According to DFT (PBEsol), BeZn3S2Se2 (Amm2) has a bulk modulus of 74 GPa.
At the hybrid DFT (HSE06) level, ZrW2Si6 (C222) shows a formation energy of -0.4 eV per atom.
At the DFT (PBEsol) level, AgRhGeS4 (Imma) shows a transverse speed of sound in a polycrystal of 2.732 km/s and an elastic Debye temperature of 345.6 K.
At the PET-OMAD-S (machine-learned potential) level, Ga6N2SbAs3 (P1) shows a shear modulus (Hill average) of 47.33 GPa, a Young's modulus (Hill average) of 119.0 GPa, a highest zone-centre vibration of the computed cell of 573.0 cm⁻¹, an energy of mixing from Ga3NAs2 and Ga3NSb2 in the Imm2 structure of 12.34 meV/atom, a Poisson's ratio (Hill average) of 0.257 and a longitudinal speed of sound in a polycrystal of 5.000 km/s.
According to HISS, HfV3S3Se5 (Pm) (on the lattice of HfPt3S3Se5) has a net magnetic moment of 0.3 μB per atom.
At the WC level, Mg2ZnTe3 (P-3m1) shows a calculated band gap of 0.0 eV.
According to PBEsol on HSE06 bands+SOC, GaAl2P2As (I-4m2) has a hole mobility at 300 K (in the basal plane) of 187.6 cm²/(V s), a hole mobility at 300 K (along c) of 169.5 cm²/(V s), a hole mobility at 300 K (in the strained plane, on average) of 187.6 cm²/(V s) and a hole mobility at 300 K (normal to the strained plane) of 169.5 cm²/(V s).
According to PET-MAD-S 1.6 (machine-learned potential), InGa2P3 (I-4m2) (under 8 GPa pressure) has a volume of 20 Å³ per atom.
According to hybrid DFT (HSE06), Ti2WNi (Fm-3m) (+1% [001] uniaxial strain) has a density of states within about 0.2 eV of the Fermi level of 0.309 states/eV per atom, a mean Fermi velocity of 3.864 10⁵ m/s, an energy relative to the unstrained cell of 1.087 meV/atom and a uniaxial stress, positive in tension of 2.478 GPa.
At the DFT (r2SCAN) level, zinc-blende MgSe (F-43m) (-1.2% biaxial strain in the (111) plane) (remark: without LO-TO splitting) shows a highest zone-center phonon frequency of 279 cm⁻¹.
At the rVV10 level, Bi2Ga2STe5 (R3m) shows a formation energy of -0.2 eV per atom.
At the DFT (PBEsol) level, Mg2Pd (I4/mmm) shows a resistivity at 300 K of 5 μΩ cm.
At the hybrid DFT (HSE06) level, Ba2Mn4Pb3Ge (Amm2) (remark: not the ground state) shows a density of states within about 0.4 eV of the Fermi level of 0.279 states/eV per atom, a spin polarisation near the Fermi level of -0.98 % and a largest spin moment on one atom of 4.473 μB.
According to DFT (PBEsol), SrSbBiO6 (P312) (+1.5% [11-20] uniaxial strain) has a static dielectric constant of 11.
At the DFT (r2SCAN) level, 3R-CuInO2 (-0.5% [0001] uniaxial strain) shows a mean transverse strain of 0.176 %.
According to DFT (r2SCAN), TlCdInCl6 (P312) has a formation energy of -1.4 eV per atom.